Computed values

## MgKAs (space group P4/nmm), biaxial ε∥ = -1.5%, (100) plane
PET-OMAD-S (machine-learned potential) results
wavenumber of the lowest-lying optical phonon at the Brillouin zone centre (negative if imaginary): 101.3 cm^-1

## As₂Sb₂S₃Te₃ (space group C2/m)
PBE+D3(BJ) results
enthalpy of formation: -0.14 eV per atom